According to ωB97M-V/SMD//B3LYP-D4, the fifth transition state in the aqueous cleavage of the Si-N bond of SiF3-NHSiH3 (a cluster model of silicon nitride) by acid hydrolysis with H3O⁺ (2 further explicit waters, etchant at 1 mol/L, associative path; at this point: Si-N breaks and 2 H transfers) has a Wiberg bond order between the central Si and the leaving N of 0.06, a partial charge on the central Si from IAO population analysis of 2.13 e and an IAO charge on the leaving N of -1.02 e.

According to RPBE//r2SCAN+rVV10, the reaction O-Sn(NMe2)3* + O3 → O-Sn(NMe2)2(NMeCH2-OOOH)* (oxidant's insertion; following O-H* + Sn(NMe2)4 → O-Sn(NMe2)3* + HNMe2; the grafted Sn is bonded to one O and one OH of the surface) on hydroxylated rutile SnO$_{2}$(110) with 4.7 on-top OH and 4.7 bridging OH per square nanometre (1.29 nm² surface cell) (remark: not checked against measurements; one determinant describes ozone poorly; sensitive to the slab's thickness; the starting surface has a lower form) has an energy barrier measured from an intermediate of 0.52 eV, an energy of the transition state above the separated reactants of -0.09 eV and a reverse barrier (largest rise from a minimum to a saddle) of 1.88 eV.

At the rev-vdW-DF2 level, the surface reaction C$_{2}$H$_{5}$_ads → CH$_{3}$_ads + CH$_{2}$_ads at the Al/Ru-terminated (110) surface of RuAl (remark: this method missed its lab check) shows a forward activation barrier from the adsorbed reactant of 1.11 eV.

At the rev-vdW-DF2 level, an adlayer of Al(CH$_{3}$) on the Al termination of Ni$_{2}$Al$_{3}$(10$\bar{1}$1) (surface cell area 1.21 nm²) (remark: not checked against measurements) shows a mean energy of formation per adsorbate from Al(s), CH$_{4}$(g) and H$_{2}$(g) at 0.8 per nm² of -0.04 eV, a mean energy of formation per adsorbate from Al(s), CH$_{4}$(g) and H$_{2}$(g) at 4.1 per nm² of -0.02 eV, a mean energy of formation per adsorbate from Al(s), CH$_{4}$(g) and H$_{2}$(g) at 5.8 per nm² of -0.05 eV, a mean energy of formation per adsorbate from Al(s), CH$_{4}$(g) and H$_{2}$(g) at 8.3 per nm² of 0.01 eV, a mean energy of formation per adsorbate from Al(s), CH$_{4}$(g) and H$_{2}$(g) at 9.1 per nm² of 0.19 eV and a mean energy of formation per adsorbate from Al(s), CH$_{4}$(g) and H$_{2}$(g) at 9.9 per nm² of 0.35 eV.

According to harmonic transition-state theory on r2SCAN+rVV10//rev-vdW-DF2, the reaction Ni(CH2CHCH2)(Cp)* → Ni(cyclo[CCHCHCHCH])(CH2CHCH2)* + H* on Al/Ni-terminated NiAl(110) precovered with 2.1 CH3CH(CH2)CH3 per nm² (surface cell area 0.94 nm²) (remark: the same calculation in rev-vdW-DF2 missed its lab check on clean surfaces' barriers; may be too fast, as any rise to the separated fragments isn't counted) has a log10 k$_{f}$(200 °C) in s⁻¹ of 4.6, a log10 k$_{f}$(300 °C) in s⁻¹ of 6.0, a log10 k$_{f}$(400 °C) in s⁻¹ of 7.0 and a log10 of the reactive sticking coefficient at 300 °C, neglecting site blocking by the layer of -4.1.

At the rev-vdW-DF2 level, the dissociation of adsorbed TaBr into adsorbed Ta and Br on the Si-terminated TaSi$_{2}$(10$\bar{1}$2) surface precovered with 3.9 Cl per nm² (surface cell area 1.53 nm²) (remark: this method missed its lab check on clean surfaces' barriers; the layer rearranges into a higher form than its reference, and a lower one may exist; only an estimate, as no saddle converged) shows a forward activation barrier from the adsorbed reactant of 1.86 eV.

According to rev-vdW-DF2//r2SCAN+rVV10, HCOOH adsorbed on bare GaN(10-10) (coverage 1.01 per nm², reacted: split into CHO2 (on Ga) and H (on N), 1 O-H bond opened) (remark: not checked against measurements; other products may be lower) has a reactive chemisorption energy, gas-phase reference (negative = exothermic) of -2.92 eV.

According to r2SCAN+rVV10, the etch step *Ta + *OH + HCl(g) + H2O(g) → *Ta-Cl + H2O(g) + H2O(g) (HCl turning OH into H2O, with H2O as the proton's relay) on OH-terminated amorphous Ta$_{2}$O$_{5}$ (4.7 OH nm⁻²) (Ta site with six starting O neighbours at 1.90, 1.90, 1.90, 2.04, 2.09, 2.10 Å, cell area 1.27 nm²) (remark: one patch of a glass that a learned potential made; the surface is metastable, as it has a lower form) has a zero-point correction ΔE$_{ZPE}$ to the adsorption energy of the co-adsorbed reactant pair of 0.17 eV and a ZPE correction to the reaction energy (separated reactants → separated products) of 0.07 eV.

At the PBEsol on HSE06 geometries level, the vacancy-F pair (V$_{\mathrm{O}}$–F$_{\mathrm{O}}$) in zircon (ZrSiO$_{4}$) (charge 0, spin 1/2, about Cs symmetry, nucleus: O with 1 Si at 1.68 Å and 2 Zr at 2.13 to 2.27 Å, 1.68 Å from the atom with the most spin, mean of 2 alike) (remark: this charge is never the stable one) shows an isotropic ¹⁷O hyperfine constant A$_{iso}$ of -1.39 MHz, a uniaxial hyperfine constant b of the oxygen-17 nucleus (A∥ = a + 2b) of -2.30 MHz, a ¹⁷O quadrupole coupling constant of -2.87 MHz and a spin density integrated over the atom's Voronoi cell of 0.018 electrons.

According to r2SCAN ΔSCF on r2SCAN+rVV10 geometries, a C atom (in CH3; bonded to 3 H, and to Si of the surface) of reacted Pt(MeCp)Me3 (split into C2H6Pt (on Ni and Si), C6H7 (on Ni and Si) and CH3 (on Si)) on bare NiSi (010) substrate (Pnma axes, b < a, c) (coverage 0.89 × 10¹⁴ cm⁻²) (remark: not checked against measurements; the thin slab distorts; the surface is metastable, as it has a lower form; other products may be lower) has a C 1s XPS chemical shift vs. C bonded to 3 H and Pt in gas-phase (MeCp)PtMe3 (adsorbate-free surface work function added) of -0.94 eV, an initial-state part of the C 1s shift (relative to C bonded to 3 H and Pt in gaseous Pt(MeCp)Me3, after adding the adsorbate-free surface's work function) of 0.81 eV and a final-state (screening) part of the C 1s shift (relative to C bonded to 3 H and Pt in gaseous Pt(MeCp)Me3, after adding the adsorbate-free surface's work function) of -1.75 eV.

At the ωB97X-D3(BJ) level, the gas-phase ligand exchange Hf(N(CH3)2)4 + AlCl3 → Hf(N(CH3)2)3Cl + Al(N(CH3)2)Cl2 shows a 298 K reaction entropy at 1 bar of -2.6 J/(mol K) and a ΔZPVE from reactants to products of 6.1 kJ/mol.

At the r²SCAN level, a defect pair of interstitial C and vanadium at the Si position in 4H-silicon carbide (P6$_{3}$mc) (4H polytype, charge +2, Cs symmetry, local vibrational mode: the highest of 3 found about its light atoms) (remark: further local modes may be missing) shows a vibrational frequency in the harmonic approximation of 1293 cm-1, a harmonic wavenumber ν̃ with the defect's carbon-12 atom replaced by carbon-13 of 1257 cm-1 and a harmonic frequency with one ¹²C atom 1.44 Å from the defect's C replaced by ¹³C of 1282 cm-1.